{"formula": "GeSb4STe6", "sg": "P-3m1", "xc": "r2SCAN", "directional harmonic mean hole mass ⟨1/m_h*⟩⁻¹ [mₑ]": 0.092}
{"formula": "WSeCl4", "sg": "P-1, triclinic", "xc": "HSE06+D3(BJ)", "E_f [eV per atom]": -0.81}
{"formula": "intermetallic LaCd2", "sg": "Fd-3m, cubic", "xc": "PBEsol", "frequency of the lowest Γ-point optical mode (negative values denote imaginary frequencies) [1/cm]": 67.55, "electron-phonon coupling constant λ": 0.511, "electron mean free path at 300 K [nm]": 4.526}
{"formula": "SrIrFeB2", "sg": "I-4m2", "xc": "PBEsol+DMFT", "computed bandgap energy [eV]": 0.00}
{"formula": "intermetallic SrCe3Hg4", "sg": "Im-3m, cubic", "xc": "HSE06", "remark": "doubtful: it includes the strain energy of another functional's geometry", "E_mix (ref. CeHg and SrHg, both Pm-3m) [meV/atom]": 34.25}
{"formula": "vanadium gallium germanide (V4GaGe)", "sg": "P4/mmm, tetragonal", "xc": "PBEsol", "incompressibility [GPa]": 184}
{"formula": "lutetium zirconium nitride (LuZr3N4)", "sg": "Pm-3m, cubic", "xc": "PBEsol", "E_f [eV per atom]": -1.97}
{"formula": "CaAlSiN3", "sg": "P2_1, monoclinic", "experiment": "CaAlSiN3 (orthorhombic, Cmc21): band gap 4.91 eV", "xc": "evGW0@r2SCAN", "computed E_g^dir [eV]": 5.588}
{"formula": "ordered Hf0.75Zr0.25C", "sg": "Pm-3m, cubic", "xc": "vdW-DF-cx", "remark": "doubtful: it includes the strain energy of another functional's geometry", "E_f [eV per atom]": -1.08}
{"formula": "intermetallic AgPdSn", "sg": "Cm, monoclinic", "case": "lattice parameters set to AgInSn values", "xc": "PBEsol", "nearest-neighbor distance averaged over all atoms [Å]": 2.868, "average distance from the Pd site to its 12 nearest neighbors [Å]": 3.121}
{"formula": "AgZnPO4", "sg": "I-4, tetragonal", "xc": "r2SCAN", "remark": "doubtful", "directional harmonic mean hole mass ⟨1/m_h*⟩⁻¹ [mₑ]": 1.901}
{"formula": "gold indium antimonide (AuInSb2)", "sg": "P4mm, tetragonal", "xc": "HSE06", "mean density of states in a window of roughly ±0.2 eV centred on E_F [states/eV per atom]": 0.345}
{"formula": "cadmium bismuth lead oxide (CdBi2PbO6)", "sg": "R3, rhombohedral", "xc": "PBEsol", "electron effective mass m* [mₑ]": 2.26}
{"formula": "Mg2LaTaO6", "sg": "C2/m", "xc": "PBEsol", "volume [Å3/atom]": 13.4}
{"formula": "Ba4PbTeSe4", "sg": "I4/m, tetragonal", "xc": "r2SCAN+rVV10", "volume [Å3/atom]": 35.9}
{"formula": "L12 YAl3", "xc": "HSEsol", "computed bandgap energy [eV]": 0.00}